beta-Si3N4 [P63/m], interstitial Pt, charge +1, spin 1/2, about Ci symmetry, nucleus: Pt with 6 N at 2.40 to 2.67 Å, part of the defect and with the most spin
functional: DD-PBE0 on HSE06 geometries
Voronoi atomic spin population ρ: 0.705 electrons

ordered Hf₀.₅Zr₀.₅O₂ [Pc], Zr-site La (La_Zr), polar orthorhombic phase, Hf and Zr in alternate (001) planes, charge 0, spin 1/2, about C1 symmetry, nucleus: Hf with 7 O at 2.01 to 2.34 Å, 2.08 Å from the atom with the most spin
functional: DD-PBE0 on HSE06 geometries
remark: a lower, rearranged state exists
Voronoi atomic spin population ρ: -0.011 electrons

diamond cubic Si [Fd-3m], Te on Si's site next to a vacancy of Si, charge -1, spin 1/2, about Cs symmetry, nucleus: Si with 4 Si at 2.36 to 2.41 Å, 2.41 Å from the atom with the most spin, mean of 2 alike
functional: DD-PBE0 on HSE06 geometries
Voronoi atomic spin population ρ: 0.053 electrons

alpha-quartz silica [P3₂21], Si-site Au (Au_Si), charge 0, spin 1/2, about C1 symmetry, nucleus: Si with 4 O at 1.60 to 1.65 Å, 1.65 Å from the atom with the most spin
functional: PBEsol on HSE06 geometries
Voronoi atomic spin population ρ: 0.000 electrons

4H-silicon carbide, Si vacancy next to F in an interstitial position (V_Si–Fᵢ), 4H polytype, charge 0, spin 3/2, on the hexagonal site of Si, about Cs symmetry, nucleus: Si with 4 C at 1.83 to 1.90 Å, 1.83 Å from the atom with the most spin, mean of 4 alike
functional: r²SCAN on HSE06 geometries
remark: a state with opposed spins is lower; not HSE06's ground state
Voronoi atomic spin population ρ: 0.009 electrons

monoclinic hafnium oxide, Hf-site Si next to interstitial O (Si_Hf–Oᵢ), charge -1, spin 1/2, about C1 symmetry, nucleus: Si with 4 O at 1.63 to 1.66 Å, part of the defect, 3.09 Å from the atom with the most spin
functional: r²SCAN on HSE06 geometries
remark: this charge is never the stable one
Voronoi atomic spin population ρ: 0.011 electrons

hafnium silicate (HfSiO₄) [I4₁/amd], O-site N (N_O), charge +2, spin 1/2, about C1 symmetry, nucleus: Si with 4 O at 1.60 to 1.77 Å, 2.57 Å from the atom with the most spin
functional: r²SCAN on HSE06 geometries
remark: a lower, rearranged state exists
Voronoi atomic spin population ρ: 0.011 electrons

cubic Y2O3 [Ia-3], interstitial O, charge -1, spin 1/2, about C1 symmetry, nucleus: Y with 7 O at 2.29 to 2.40 Å, 2.36 Å from the atom with the most spin
functional: HSE06
remark: this charge is never the stable one
Voronoi atomic spin population ρ: -0.003 electrons
atomic s spin population ρs (PAW sphere): -0.001 electrons
PAW-sphere p spin population of the atom: -0.001 electrons
d-orbital spin population in the atom's PAW sphere: -0.004 electrons
f-projected spin magnetization within the atom's PAW sphere: 0.001 electrons

wurtzite zinc oxide, Zn-site Ni (Ni_Zn), charge +1, spin 3/2, about C3v symmetry, nucleus: Ni with 4 O at 1.86 to 1.87 Å, part of the defect and with the most spin
functional: DD-PBE0 on HSE06 geometries
Voronoi atomic spin population ρ: 2.098 electrons

zinc-blende SiGe [F-43m], interstitial C, an ordered alloy, charge -1, spin 1/2, about Cs symmetry, nucleus: Si with 4 Ge at 2.38 to 2.40 Å, 5.74 Å from the atom with the most spin, mean of 4 alike
functional: PBEsol on HSE06 geometries
Voronoi atomic spin population ρ: 0.014 electrons

wurtzite gallium nitride [P6₃mc], Ga-site Fe next to the N vacancy (Fe_Ga–V_N), charge +1, spin 5/2, about Cs symmetry, nucleus: Ga with 4 N at 1.94 to 1.95 Å, 3.19 Å from the atom with the most spin, mean of 2 alike
functional: DD-PBE0 on HSE06 geometries
Voronoi atomic spin population ρ: 0.013 electrons

anatase titanium dioxide [I4₁/amd], Ti-site Fe (Fe_Ti), charge +1, spin 3/2, about D2d symmetry, nucleus: Ti with 6 O at 1.88 to 2.01 Å, 3.04 Å from the atom with the most spin, mean of 4 alike
functional: HSE06
remark: a lower, rearranged state exists
Voronoi atomic spin population ρ: 0.004 electrons
atomic s spin population ρs (PAW sphere): 0.001 electrons
PAW-sphere p spin population of the atom: 0.001 electrons
d-orbital spin population in the atom's PAW sphere: 0.003 electrons